First-principles data

the gas-phase reaction MoF5(NHtBu) → MoF5 + NHtBu
functional: PBE0-D3(BJ)
Mo-N distance to the leaving ligand in the reactant: 1.912 Å
total Wiberg-Mayer bond order to the leaving ligand: 1.19
relaxed force constant of the bond that breaks: 376 N/m
Bader charge on the leaving ligand in the reactant: -0.13 e
electronic dissociation energy to unrelaxed fragments: 329 kJ/mol

the gas-phase reaction MoCl5(NMe2) → MoCl5 + NMe2
functional: PBE0-D3(BJ)
Mo-N distance to the leaving ligand in the reactant: 1.948 Å
total Wiberg-Mayer bond order to the leaving ligand: 1.10
relaxed force constant of the bond that breaks: 282 N/m
Bader charge on the leaving ligand in the reactant: -0.03 e
electronic dissociation energy to unrelaxed fragments: 247 kJ/mol

gas-phase reaction MoO2(NMe2)2 → MoO2(NMe2) + NMe2
functional: PBE0-D3(BJ)
Mo-N distance to the leaving ligand in the reactant: 1.933 Å
total Wiberg-Mayer bond order to the leaving ligand: 0.91
relaxed force constant of the bond that breaks: 378 N/m
Bader charge on the leaving ligand in the reactant: -0.38 e
electronic dissociation energy to unrelaxed fragments: 353 kJ/mol

gas-phase reaction Mo(NEt2)5 → Mo(NEt2)4 + NEt2
functional: PBE0-D3(BJ)
Mo-N distance to the leaving ligand in the reactant: 2.047 Å
total Wiberg-Mayer bond order to the leaving ligand: 0.83
relaxed force constant of the bond that breaks: 225 N/m
Bader charge on the leaving ligand in the reactant: -0.48 e
electronic dissociation energy to unrelaxed fragments: 309 kJ/mol

gas-phase reaction MoO2Cl2(NHMe2) → MoO2Cl2 + HNMe2
functional: PBE0-D3(BJ)
Mo-N distance to the leaving ligand in the reactant: 2.310 Å
total Wiberg-Mayer bond order to the leaving ligand: 0.34
relaxed force constant of the bond that breaks: 98 N/m
Bader charge on the leaving ligand in the reactant: 0.19 e
electronic dissociation energy to unrelaxed fragments: 162 kJ/mol

gas-phase reaction Mo(NH2)4 → Mo(NH2)3 + NH2
functional: PBE0-D3(BJ)
Mo-N distance to the leaving ligand in the reactant: 1.925 Å
total Wiberg-Mayer bond order to the leaving ligand: 1.08
relaxed force constant of the bond that breaks: 348 N/m
Bader charge on the leaving ligand in the reactant: -0.50 e
electronic dissociation energy to unrelaxed fragments: 388 kJ/mol

gas-phase reaction Mo(NtBu)2(NEt2)2 → Mo(NtBu)2(NEt2) + NEt2
functional: PBE0-D3(BJ)
Mo-N distance to the leaving ligand in the reactant: 1.970 Å
total Wiberg-Mayer bond order to the leaving ligand: 0.86
relaxed force constant of the bond that breaks: 309 N/m
Bader charge on the leaving ligand in the reactant: -0.46 e
electronic dissociation energy to unrelaxed fragments: 344 kJ/mol

gas-phase reaction MoO(NH2)4 → MoO(NH2)3 + NH2
functional: PBE0-D3(BJ)
Mo-N distance to the leaving ligand in the reactant: 1.981 Å
total Wiberg-Mayer bond order to the leaving ligand: 0.84
relaxed force constant of the bond that breaks: 266 N/m
Bader charge on the leaving ligand in the reactant: -0.50 e
electronic dissociation energy to unrelaxed fragments: 348 kJ/mol